[r2SCAN meta-GGA] Zn0.5Si0.3Ge0.1W0.1O1.6 glass (remark: a learned potential made the glass): static dielectric constant = 9.01
[r2SCAN meta-GGA] La0.39Ta0.32Ti0.18Hf0.11O1.96 glass (remark: a learned potential made the glass): static dielectric constant = 22.0
[r2SCAN meta-GGA] amorphous Si65La35 oxide (remark: a learned potential made the glass): static dielectric constant = 10.1
[r2SCAN meta-GGA] Si0.43Y0.26Zr0.24B0.07O1.84 glass (remark: a learned potential made the glass): static dielectric constant = 11.6